compound	space group	functional	result
Ta₄WMn₅	#123	r2SCAN meta-GGA	mean atoms-in-molecules (AIM) charge on Ta 0.76 e; mean atoms-in-molecules (AIM) charge on W 0.04 e; mean atoms-in-molecules (AIM) charge on Mn -0.62 e
K₄CaBr₆	#167	r2SCAN+rVV10	mean atoms-in-molecules (AIM) charge on K 0.85 e; mean atoms-in-molecules (AIM) charge on Ca 1.53 e; mean atoms-in-molecules (AIM) charge on Br -0.82 e
SrSi2	P4332	r2SCAN meta-GGA	mean atoms-in-molecules (AIM) charge on Sr 1.38 e; mean atoms-in-molecules (AIM) charge on Si -0.69 e
CsTlAg2Cl4	I222	r2SCAN+rVV10	mean atoms-in-molecules (AIM) charge on Cs 0.85 e; mean atoms-in-molecules (AIM) charge on Tl 0.75 e; mean atoms-in-molecules (AIM) charge on Ag 0.52 e; mean atoms-in-molecules (AIM) charge on Cl -0.66 e
La₅Si₃O	#193	r2SCAN meta-GGA	mean atoms-in-molecules (AIM) charge on La 1.41 e; mean atoms-in-molecules (AIM) charge on Si -1.88 e; mean atoms-in-molecules (AIM) charge on O -1.43 e
Li₂SrNpF₈	#5	r2SCAN+U	mean atoms-in-molecules (AIM) charge on Li 0.92 e; mean atoms-in-molecules (AIM) charge on Sr 1.73 e; mean atoms-in-molecules (AIM) charge on Np 2.87 e; mean atoms-in-molecules (AIM) charge on F -0.80 e
VO(AsO₄) (vanadyl arsenate)	#9	r2SCAN meta-GGA	mean atoms-in-molecules (AIM) charge on V 2.36 e; mean atoms-in-molecules (AIM) charge on As 2.90 e; mean atoms-in-molecules (AIM) charge on O -1.05 e
Ni₃MoTe₄	#215	r2SCAN meta-GGA	mean atoms-in-molecules (AIM) charge on Ni 0.04 e; mean atoms-in-molecules (AIM) charge on Mo 0.72 e; mean atoms-in-molecules (AIM) charge on Te -0.21 e